Computed values

Sc4RuNi2Zn (R-3m) by PBEsol => wavenumber of the lowest-lying optical phonon at the Brillouin zone centre (negative if imaginary) 92.91 cm^-1
Nb2GeO6 (No. 15) by r2SCAN => density 5.169 g/cm3, mean NN distance 1.884 Å, lattice constant a 16.80 Å, b lattice parameter 4.885 Å, lattice parameter c 5.548 Å, β (conventional cell) 90.61 °